Simulation summary

gaseous CHFI, name: fluoroiodomethyl radical | r²SCAN-D4//ωB97X-D3(BJ) (remark: not checked against measurements) | vertical ionization energy 8.67 eV | vertical electron affinity (VEA) 0.20 eV | adiabatic electron affinity EA_ad 1.41 eV | vertical detachment energy of the anion 2.40 eV